According to r2SCAN+rVV10//rev-vdW-DF2, CH3OH* → CH3O* + H* on Rh(111) with 1.3 hfac ligands per nm² preadsorbed (1.57 nm² cell, hfac: hexafluoroacetylacetonate) (remark: the same calculation in rev-vdW-DF2 missed its lab check on clean surfaces' barriers; the barrier may be too high, as the path starts above the reactants' lowest state; the slab's lower magnetic state isn't used) has an intrinsic activation energy of the surface step, from the adsorbed reactant of 1.35 eV and a reverse activation energy relative to the separately adsorbed products of 1.26 eV. According to RPBE//rev-vdW-DF2, the reaction Si2Cl6* → 2 SiCl3* on Si-terminated NbSi2(10-12) precovered with 3.3 N(CH3)2 per nm² (1.53 nm² surface supercell) (remark: an adsorbed state may be short-lived; the surface itself rearranges; the layer rearranges into a higher form than its reference, and a lower one may exist; the search may have missed a lower arrangement of the layer; a lower path, on which other bonds change too, may exist; only an estimate, as no saddle converged; the reactant is unbound in this method, so this means little) has an intrinsic activation energy of the surface step, from the adsorbed reactant of 3.96 eV. According to r2SCAN+rVV10//rev-vdW-DF2, Ir(CH2CHCH2)3* dissociation into Ir(CH2CHCH2)2* and CH2CHCH2* on Ir(111) with 3.7 preadsorbed CH3C per nm² (1.61 nm² surface supercell) (remark: the same calculation in rev-vdW-DF2 missed its lab check on clean surfaces' barriers) has an intrinsic activation energy of the surface step, from the adsorbed reactant of 1.08 eV, a reverse activation energy relative to the separately adsorbed products of 4.04 eV and a saddle-point energy with respect to the gaseous reactant of 0.07 eV. According to rev-vdW-DF2, the reaction SiH3N(CH3)2* → SiH2N(CH3)2* + H* on Si-terminated CoSi2(111) precovered with 9.0 Cl per nm² (1.12 nm² cell) (remark: this method missed its lab check on clean surfaces' barriers; the surface itself rearranges; the layer rearranges into a higher form than its reference, and a lower one may exist; may include a further rebuilding of the surface) has an intrinsic activation energy of the surface step, from the adsorbed reactant of 1.22 eV and a saddle-point energy with respect to the gaseous reactant of 0.81 eV. According to RPBE//rev-vdW-DF2, HCOOH* → CHOH* + O* on Ru(0001) already carrying 2.0 × 10¹⁴ CH2CHCHCH2/cm² (1.02 nm² surface supercell) has an intrinsic activation energy of the surface step, from the adsorbed reactant of 1.00 eV and a transition-state energy relative to that on the clean surface, both referenced to the gas phase of 0.23 eV. According to rev-vdW-DF2, the splitting of surface-bound SiHI2 into surface-bound SiI2 and one hydrogen adatom on the silicon/titanium-terminated (131) face of C54 TiSi2 (a-axis shortest, c-axis longest) (remark: this method missed its lab check; a lower path, on which other bonds change too, may exist) has an intrinsic activation energy of the surface step, from the adsorbed reactant of 1.17 eV. At the optB88-vdW//rev-vdW-DF2 level, CH2NH(ads) → CH2(ads) + NH(ads) on mixed-terminated (Al/Ru) RuAl(110) (remark: the same calculation in rev-vdW-DF2 missed its lab check) shows an intrinsic activation energy of the surface step, from the adsorbed reactant of 1.08 eV and a saddle-point energy with respect to the gaseous reactant of -0.72 eV. According to r2SCAN+rVV10//rev-vdW-DF2, the reaction Mo(acac)3* → Mo(acac)2* + acac* on Mo(110) precovered with 8.0 CO per nm² (1.75 nm² cell, acac: acetylacetonate) (remark: the same calculation in rev-vdW-DF2 missed its lab check on clean surfaces' barriers; a lower path may have been missed) has an intrinsic activation energy of the surface step, from the adsorbed reactant of 0.51 eV. At the RPBE//rev-vdW-DF2 level, the reaction SiH3N(CH3)2* → N(CH3)2* + SiH3* on Si-terminated tetragonal WSi2(112) precovered with 4.0 N(CH3)2 per nm² (1.24 nm² surface supercell) (remark: only an estimate, as no saddle converged; the reactant is unbound in this method, so this means little) shows an intrinsic activation energy of the surface step, from the adsorbed reactant of 3.24 eV. At the optB88-vdW//rev-vdW-DF2 level, the splitting of surface-bound Ni(CH2CHCH2)2 into surface-bound Ni(CH2CHCH2)(CH2CHCH) and H on the Al/Ni-terminated (110) face of NiAl already carrying 22.4 adsorbed nickel atoms per square nanometer (0.94 nm² surface supercell) (remark: the same calculation in rev-vdW-DF2 missed its lab check on clean surfaces' barriers; the surface itself rearranges; the layer rearranges into a higher form than its reference, and a lower one may exist; an adsorbed state may be short-lived) shows an intrinsic activation energy of the surface step, from the adsorbed reactant of 0.99 eV. At the rev-vdW-DF2 level, CH2C(CH)CH2* dissociating to CH2C(C)CH2* + H* on Al/Cu-terminated η2-CuAl(001) (b < c < a) (remark: this method missed its lab check) shows an intrinsic activation energy of the surface step, from the adsorbed reactant of 1.47 eV. According to r2SCAN+rVV10//rev-vdW-DF2, the reaction SiBr2I* → SiBrI* + Br* on Mo/Si-terminated tetragonal MoSi2(110) (remark: the same calculation in rev-vdW-DF2 missed its lab check) has an intrinsic activation energy of the surface step, from the adsorbed reactant of 0.09 eV.